Simulation summary

InP (F-43m), knocked-on indium atom, 15.7 eV transferred to an atom coordinated to 4 P, single event, 144 atoms per cell, 0 K, initial momentum along [0.27 -0.77 1], 48° off the direction to a bonded atom, In lying 4.0 Å downrange at a lateral offset of 1.0 Å by r2SCAN molecular dynamics → distance of the struck atom from its site (at 837.73 fs) 4.75 Å
AlSb (F-43m), knocked-on antimony atom, 4-fold coordinated by Al, 144 atoms in the cell, 0 K, knock-on direction ≈3° from [100] and 52° from an outward bond vector, Al atom 4.7 Å ahead and 2.0 Å off that line, one run with recoil energy 13.1 eV by r2SCAN molecular dynamics → distance of the struck atom from its site (at 7.68 fs) 0.35 Å, distance of the struck atom from its site (at 10.2 fs) 0.46 Å, distance of the struck atom from its site (at 15.37 fs) 0.68 Å, distance of the struck atom from its site (at 23.57 fs) 1.02 Å, distance of the struck atom from its site (at 35.59 fs) 1.46 Å, distance of the struck atom from its site (at 52.68 fs) 2.01 Å
Sb2Te3, recoiling Te atom, tetradymite structure, bonded to 3 Sb, 140-atom cell at 0 K, at r2SCAN+rVV10's lattice, kicked along [-1 0.34 0.66 -0.45], 100° from pointing at a bonded neighbour, on a line that passes 1.7 Å from the Te atom 3.5 Å ahead, one trajectory after a recoil of 17.2 eV by r2SCAN molecular dynamics → distance of the struck atom from its site (at 881.63 fs) 2.22 Å
WSe2, recoiling Se atom, 2H polytype, bonded to 3 W, 150-atom cell at 0 K, at r2SCAN+rVV10's lattice, kicked about 3° off the line of one of its bonds, away from that neighbour, 98° from pointing at a bonded neighbour, 133° from the c axis, on a line that passes 2.3 Å from the Se atom 3.0 Å ahead, one trajectory after a recoil of 10.9 eV by r2SCAN molecular dynamics → distance of the struck atom from its site (at 61.47 fs) 2.37 Å, distance of the struck atom from its site (at 95.54 fs) 2.98 Å, distance of the struck atom from its site (at 140.54 fs) 3.19 Å, distance of the struck atom from its site (at 208.04 fs) 3.78 Å, distance of the struck atom from its site (at 313.04 fs) 4.71 Å, distance of the struck atom from its site (at 463.04 fs) 5.28 Å